Simulation summary

rev-vdW-DF2//r²SCAN+rVV10 run on dried amorphous SiO2 with 1.4 × 10¹⁴ free OH/cm² and strained, exposed surface Si, reaction O-H* + Ru(tmm)(CO)3 → O-Ru(CO)3(tmm·H)* (Ru(tmm)(CO)3 = tricarbonyl(trimethylenemethane)ruthenium), cell footprint 1.45 nm² (remark: not checked against measurements; one patch of a glass that a learned potential made; the slab has a lower form) finished: energy of the adsorbed products relative to the separated reactants = -0.72 eV
LAK on r²SCAN geometries run on InGaZnO4 (amorphous, quench rate = 3 K/ps), O atom (bonded to 2 In and 1 Ga; 3.29 Å from the defect) at interstitial H (charge -1; as a hydroxyl; nearest metals Ga at 2.3 Å, Ga at 2.5 Å, In at 2.7 Å, In at 2.9 Å and Ga at 2.9 Å) (remark: such values missed their lab check; a learned potential made the glass; it may ionize in a larger cell; metals trap two of the electrons, and in HSE06 such forms are almost never as stable as charge +1; includes a lasting rearrangement of the glass) finished: ¹⁷O C_Q = 4.35 MHz